Computed values

bilayer of GaSe-type GaInS2 (S-Ga-In-S from the bottom) on SnSe2 sliding from AbC AccA to AbC BaaB stacking, sites labeled bottom to top, uppercase for anions and lowercase for cations, strained to the same lattice parameter by HSE06-D3(BJ) on r2SCAN+rVV10 geometries (remark: not checked against measurements) -> change in the electrostatic potential jump, upper minus lower vacuum -24.3 mV, switchable 2D sheet polarization (half the size of the change in dipole per area normal to the plane) 0.108 pC/m
bilayer of GaSe-type Ga2SSe (S-Ga-Ga-Se from the bottom) on HfS2 sliding from AbC AbbA to AbC BccB stacking, sites labeled bottom to top, uppercase for anions and lowercase for cations, strained to the same lattice parameter by HSE06-D3(BJ) on r2SCAN+rVV10 geometries (remark: not checked against measurements) -> change in the electrostatic potential jump, upper minus lower vacuum -1.7 mV, switchable 2D sheet polarization (half the size of the change in dipole per area normal to the plane) 0.008 pC/m
parallel bilayer of GaSe-type InS on SnSe2 sliding from AbC AbbA to AbC BccB stacking, sites labeled bottom to top, uppercase for anions and lowercase for cations, strained to the same lattice parameter by HSE06-D3(BJ) on r2SCAN+rVV10 geometries (remark: not checked against measurements) -> change in the electrostatic potential jump, upper minus lower vacuum -12.0 mV, switchable 2D sheet polarization (half the size of the change in dipole per area normal to the plane) 0.053 pC/m
parallel bilayer GaSe sliding from the AbbA BccB to the AbbA CaaC configuration, out-of-plane pressure of 8 GPa, stacking labeled bottom to top, anions in uppercase by HSE06-D3(BJ) on r2SCAN+rVV10 geometries (remark: not checked against measurements) -> change in the electrostatic potential jump, upper minus lower vacuum 106.7 mV, switchable 2D sheet polarization (half the size of the change in dipole per area normal to the plane) 0.472 pC/m